| compound | space group | system | method | remark | result |
|---|---|---|---|---|---|
| In4AsPSb2 | I-4 | -1% uniaxial strain along [001] | MACE-MPA-0+D3(BJ) (machine-learned potential) | without LO-TO splitting | ω_max(Γ) 310 cm-1 |
| AcAgOS | P4/nmm, #129 | - | MS2 | - | directionally averaged hole effective mass (harmonic mean) 0.554 m₀ |
| CdI6Sr2 | P-31m, #162 | at 3 GPa | r2SCAN+D3(BJ) | - | calculated Eg 2.6 eV |
| ScAgTe2 | P-421m | - | vdW-DF-C09 | doubtful: it includes the strain energy of another functional's geometry | E_form -0.8 eV per atom |
| Ti3Cu2NiGaAl2 | Amm2 | - | SevenNet-0 (machine-learned potential) | doubtful: it relaxed to a cell whose proportions differ from the given one's by over 8% | min. optical phonon freq. at Γ (imag. as negative) 89.61 cm-1 |
| CdLiNaO2 | C2/m, #12 | +0.75% (001) biaxial strain | HSEsol | - | calculated direct band gap 2.431 eV; strain energy 0.597 meV per atom; mean in-plane stress (negative in compression) 1.004 GPa |
| CaSe4Sn3 | Pm-3m, #221 | - | DFT-r2SCAN | doubtful | SnSe–CaSe mixing energy (Fm-3m endmembers as reference) 10.01 meV per atom |
| CsAg2Bi | Pmmn | - | DFT (LDA) | - | density of electronic states g(E) within roughly 0.4 eV on either side of the Fermi level 0.175 states/eV per atom |
| Ra2ZrSnO6 | Fm-3m | - | DFT-PBEsol | - | static dielectric constant ε0 24 |
| AsBr3Cd3 | Pm, #6 | - | DFT-PBEsol | - | directionally averaged hole effective mass (harmonic mean) 0.217 m₀; Voigt–Reuss–Hill shear modulus 6.04 GPa; Young's modulus (Voigt–Reuss–Hill average) 16.01 GPa; ν_VRH 0.326; longitudinal wave speed cL in a polycrystal 2.257 km s⁻¹ |
| cotunnite-type plumbous bromide | - | at 2 GPa | DFT-r2SCAN | - | longest center-to-vertex distance in the Pb coordination polyhedron 3.214 Å; ΔV/V -7.206 % |
| ordered Zn0.5Cd0.5I2 | P222_1, #17 | at the lattice parameters of ZnCdAt4 | DFT-r2SCAN | - | average nearest-neighbor distance 2.701 Å; average I-site bond length (2 nearest neighbors) 2.733 Å |